PBE gives In$_2$GaAlO$_6$ (P$\bar{6}$m2, no. 187) (+2% biaxial strain in the (0001) plane, other dimensions held) a mean distance to the nearest neighbour of 2.006 Å, a shortest distance from Ga to its first shell of neighbours of 1.959 Å and a longest distance from Ga to its first shell of neighbours of 2.010 Å.

PBEsol gives a 2D sheet of germanium(II) selenide (GeSe) a mean distance to the nearest neighbour of 2.503 Å, a height between the outermost atoms of 2.641 Å, a lattice constant a of 3.945 Å, a lattice constant b of 4.065 Å and a mean distance from the Ge site to its 5 nearest neighbours of 2.774 Å.